Simulation summary

[r2SCAN+rVV10] AcSb2O4I in Amm2: density = 6.74 g cm⁻³, decomposition energy (negative if stable) = 54 meV atom⁻¹, atomisation energy per atom = 4.80 eV/atom